Computed values

| Formula | Space group | System | Method | Remark | Result |
|---|---|---|---|---|---|
| α-cristobalite SiO2(101) with 4.9 single silanols per nm² | - | reaction Hf-O-H* + InMe3 → Hf-O-InMe2* + CH4 (next cycle's ligand exchange; following O-H* + HfCl4 → O-HfCl3* + HCl and then O-HfCl3* + H2O → O-HfCl2(OH)* + HCl and then O-HfCl2(OH)* + H2O → O-HfCl(OH)2* + HCl and then O-HfCl(OH)2* + H2O → O-Hf(OH)3* + HCl; the grafted Hf is bonded to one O and one OH of the surface), 1.63 nm² cell | transition-state theory on r2SCAN+rVV10 | this method missed its lab check on barriers | log10 of the number of barrier crossings per second per free site from the gas at 1 Torr, 100 °C 3.7; log10 of the number of barrier crossings per second per free site from the gas at 1 Torr, 200 °C 2.8; log10 of the number of barrier crossings per second per free site from the gas at 1 Torr, 300 °C 2.2; log10 of the number of barrier crossings per second per free site from the gas at 1 Torr, 400 °C 1.8; lg(k/s⁻¹), adsorbed state → TS, at 100 °C 5.0; lg(k/s⁻¹), adsorbed state → TS, at 200 °C 6.5 |
| the aqueous cleavage of the Si-F bond of Si(SiH3)3-F (a cluster model of silicon after a halogen's etch) by H3PO4 | - | 3 further explicit waters, etchant at 1 mol/L, associative path | ωB97M-V/SMD//B3LYP-D4 | this method missed its lab check; in ωB97M-V/SMD it lies below a neighboring minimum, so is no barrier from that side | G_rel of the Si–O bond-forming, H-transfer transition state TS1 (25 °C, zero at separated reactants) 40.2 kJ/mol |
| thermally activated (plasma-free) ALD of Al3Ti on Al3Ti(110) with Al termination, half-cycles in the order Ti(C6H6)2, Al(CH3)3 | - | doses: 10 Pa for 2 s then 100 Pa for 10 s, with 5 s purges | a mean-field microkinetic model on RPBE//rev-vdW-DF2 (worse than guessing on published processes) | this model missed its lab check; the model has no sink for the precursor's carbon, so any that stays limits growth; saturation is unsure, as dense layers rebuild the surface; the cycles deposit an excess of the co-reactant's metal, with solid C favoured; the co-reactant alone keeps depositing its own metal | net areal density of Al atoms added per cycle at 400 °C 20 atoms/nm²; net areal density of Ti atoms added per cycle at 400 °C 0.00 atoms/nm² |
| monoclinic ZrO2 | - | Va_O–C_O center, charge +1, spin 1/2, on the O site with 4 Zr at a mean 2.21 Å and the O site with 3 Zr at a mean 2.09 Å, about C1 symmetry, nucleus: Zr with 6 O at 2.06 to 2.32 Å and 1 C at 2.39 Å, 2.39 Å from the atom with the most spin | DD-PBE0 on HSE06 geometries | this charge is never the stable one; the sign means little, as η is near 1 | CQ(⁹¹Zr) 26.7 MHz |
| wurtzite Al0.67Sc0.33N with As on 2.08% of the anion sites | - | stress-free, one quasi-random Al32Sc16N47As cell, single domain | hybrid DFT (HSE06) | the same calculation in r2SCAN+rVV10 missed its lab check | 33 component of the piezoelectric strain tensor d 19.2 pm/V; 31 component of the piezoelectric strain tensor d -6.9 pm/V; 15 component of the piezoelectric strain tensor d -2.4 pm/V; thin-film piezoelectric coefficient d33,f along c, substrate-clamped 11.15 pm/V |
| gas-phase dissociative electron attachment e⁻ + AlH(NMe2) → AlH + NMe2⁻ | - | - | ωB97M-V//ωB97X-D3(BJ) | not checked against measurements | thermochemical threshold at 0 K 1.84 eV |
| reaction Ru(acac)(CO)2* → Ru(acac)(CO)* + CO* on Ru(0001) | - | acac: acetylacetonate | optB88-vdW//rev-vdW-DF2 | this method puts whole depositions too far uphill | ΔE_rxn (species adsorbed separately) -0.04 eV |
| V_O–N complex near the a-HfO2/a-InGa3Zn2O8 interface | - | 0.7 Å into the amorphous InGa3Zn2O8 from interface 1 | hybrid DFT (HSE06) | one site in one model; a nearby site is lower; a lower state of another sort isn't counted; a lower structure may be missing; not checked against measurements | N binding energy with EF at the conduction band edge of a-InGa3Zn2O8 (free-atom reference, positive = bound) 3.53 eV |
| gaseous TMDSO⁺ | - | doublet, cation of: 1,1,3,3-tetramethyldisiloxane | ωB97X-D3(BJ) | - | highest Hirshfeld spin population on one CH3 group 0.65; lowest Hirshfeld group spin population ρs(SiH) 0.01; highest Hirshfeld spin population on one SiH group 0.19; O Hirshfeld spin population 0.10 |
| amorphous In-Ga-Zn-O (In:Ga:Zn = 1:3:6) | - | Zn atom (bonded to 4 O; to 5 O without the defect; 3.16 Å from the defect) at interstitial H (charge +1; as a hydroxyl; nearest metals Ga at 2.4 Å, Zn at 2.4 Å, Ga at 2.6 Å, In at 2.9 Å and Ga at 3.1 Å) | LAK on r2SCAN geometries | such values missed their lab check; a learned potential made the glass | ⁶⁷Zn NMR quadrupolar coupling parameter C_Q 31.8 MHz |
| wurtzite AlN with Be on 16.7% of the cation sites and Si on 16.7% of the cation sites | - | stress-free, one quasi-random Al32Be8Si8N48 cell, single domain | DFT (r2SCAN) | the same calculation in r2SCAN+rVV10 missed its lab check | 33 component of the piezoelectric strain tensor d 3.9 pm/V; 31 component of the piezoelectric strain tensor d -1.4 pm/V; 15 component of the piezoelectric strain tensor d -1.3 pm/V; thin-film piezoelectric coefficient d33,f along c, substrate-clamped 3.12 pm/V |
| wurtzite CdS | P63mc | Zr on Cd's site, with the pure elements as reservoirs | r2SCAN+rVV10 with HSE06 band edges | not checked against measurements | formation energy (EF = Eg/2) -2.05 eV; favoured charge state with the Fermi energy at the middle of the band gap 2 e |